{"formula": "In2SiS3", "sg": "P-1", "case": "(100) surface, terminated by In over S, from the bulk band edges", "xc": "HSE06 hybrid DFT", "ionization energy [eV]": 5.0}
{"formula": "Ca2PtSnO6", "sg": "P21/c", "case": "Pt on the Sn site (Pt_Sn)", "xc": "HSE06 hybrid DFT", "(0/-1) charge transition level above the VBM [eV]": 2.41, "(0/-1) charge transition level below the CBM [eV]": 0.35}
{"formula": "Cu2CdSiSe3S", "sg": "Cm", "case": "(11-2) surface, ending in Cu over S, from the bulk band edges", "xc": "HSE06 hybrid DFT", "ionization energy [eV]": 5.8}
{"formula": "Fe3Pt", "sg": "Fm-3m", "case": "(111) surface, terminated by Fe over Pt", "xc": "r2SCAN meta-GGA", "workfunction [eV]": 4.0}
{"formula": "C14 Laves phase MgZn2", "case": "(10-10) surface, terminated by a half-occupied layer of Zn over 2 Zn and Mg2Zn", "xc": "r2SCAN meta-GGA", "tensile surface stress τ averaged over in-plane directions [N/m]": 1.9}
{"formula": "ZnGeN2 (zinc germanium nitride)", "sg": "I-42d", "case": "(110) surface, terminated by N over ZnGe", "xc": "r2SCAN meta-GGA", "surface energy [J m⁻²]": 1.9}
{"formula": "Tb3Co11B4", "sg": "P6/mmm", "case": "(0001) surface, terminated by TbCo2 over 3 Co", "xc": "r2SCAN meta-GGA", "workfunction [eV]": 3.9}
{"formula": "LiAg2PS4", "sg": "I-42m", "case": "S vacancy defect (v_S)", "xc": "r²SCAN with HSE06 band edges", "unpaired electron number in the q = +2 state": 0.00, "unpaired electron number in the q = +1 state": 1, "unpaired electron number in the q = 0 state": 0.00}
{"formula": "CdZn7Se8", "sg": "F-43m", "case": "neutral Zn vacancy defect (v_Zn), Wyckoff position 24g (0.0, 0.25, 0.25), Zn-rich limit", "xc": "r2SCAN meta-GGA", "formation enthalpy [eV]": 3.7}
{"formula": "ZnRhF6", "sg": "R-3", "case": "(10-11) surface, terminated by a half-occupied layer of Zn over F, from the bulk band edges", "xc": "HSE06 hybrid DFT", "EA [eV]": 7.8}
{"formula": "PdSe2 (palladium diselenide)", "sg": "P21/c", "case": "As on the Se site (As_Se), at the chemical potential limit most favorable to the defect", "xc": "r²SCAN+rVV10 with HSE06 band edges", "remark": "further charges may be stable", "formation energy at the VBM for charge state -1 [eV]": 1.25}
{"formula": "AgInGeTe4", "sg": "I-4", "case": "In on Ge's site", "xc": "DD-RSH-CAM", "(0/-1) charge transition level above the VBM [eV]": 0.03, "(0/-1) charge transition level below the CBM [eV]": 1.37}
{"formula": "Li3DySb2", "sg": "P-3m1", "case": "(0001) surface, terminated by a half-occupied layer of Li over Li and Sb", "xc": "r2SCAN meta-GGA", "surface energy [J m⁻²]": 0.5}
{"formula": "BiZr2O2", "sg": "I4/mmm", "case": "(001) surface, terminated by a half-occupied layer of Bi over Zr", "xc": "r2SCAN meta-GGA", "tensile surface stress τ averaged over in-plane directions [N/m]": 4.9}
{"formula": "CaNiP2O7", "sg": "P-1", "case": "(100) surface, ending in O over O, from the bulk band edges", "xc": "HSE06 hybrid DFT", "EA [eV]": 3.5}
{"formula": "Na2SnO3 (sodium stannate)", "sg": "C2/c", "case": "(101) surface, terminated by O over Na2SnO", "xc": "r2SCAN meta-GGA", "surface energy [J m⁻²]": 0.8}